r²SCAN+rVV10 predicts that AlN (wurtzite), Mg content 8.33% and Hf content 8.33% of cation sites ((0001)-oriented film at 0% biaxial strain, single Al40Mg4Hf4N48 special quasirandom structure, monodomain) has a clamped-ion e33 of -0.43 C/m², an e33^int of 2.34 C/m² and a clamped-ion elastic stiffness C33 of 432 GPa.
r²SCAN+rVV10 gives Ca/W co-substituted Pca2₁ Hf0.5Zr0.5O2 (Ca on 6.25% of cation sites, W on 6.25% of cation sites) (no applied stress, random alloy modelled by one Hf14Zr14Ca2W2O64 SQS, single-domain, axis convention: 1 the longest axis, 3 parallel to P on the fluorite-referenced branch) a clamped-ion e33 of 0.63 C/m², an e33^int of -2.23 C/m² and a clamped-ion elastic stiffness C33 of 435 GPa.
r²SCAN+rVV10 gives wurtzite GaN with Lu on 16.7% of the cation sites ((0001) film at +2% biaxial strain, one quasi-random Ga40Lu8N48 cell, single domain) a clamped-ion e33 of -0.75 C/m², an e33^int of 2.46 C/m² and a clamped-ion elastic stiffness C33 of 378 GPa.
r²SCAN+rVV10 predicts that polar orthorhombic (Pca21) Hf0.5Zr0.5O2 with Ti on 9.38% of the cation sites (no applied stress, random alloy modelled by one Zr15Hf14Ti3O64 SQS, single-domain, axis convention: 1 the longest axis, 3 parallel to P on the fluorite-referenced branch) has a clamped-ion e33 of 0.65 C/m², an e33^int of -3.07 C/m² and a clamped-ion elastic stiffness C33 of 442 GPa.